Simulation summary

Co4ZnPb [P-6m2] was studied in PET-OMat-S (machine-learned potential), where its E_form equals 0.39 eV/atom.

Within LAK, Mg₇Al [P-6m2] (remark: doubtful: it includes the strain energy of another functional's geometry) is found to have an E_form of 0.03 eV/atom.